| formula | symmetry | system | method | remark | magnetic moment [μ_B/atom] |
|---|---|---|---|---|---|
| tetragonal Ca2MnO6Ti | P4/mmm, No. 123 | - | PBEsol | not the ground state | 0.30 |
| PdNi2 | C2/c | +1.6% biaxial strain in the (010) plane, other dimensions held | PBEsol | - | 0.59 |
| orthorhombic F6NiSr2 | Cmce, No. 64 | - | r2SCAN | - | 0.22 |
| tetragonal HfMnO6Pb2 | P4mm, No. 99 | - | r2SCAN | - | 0.30 |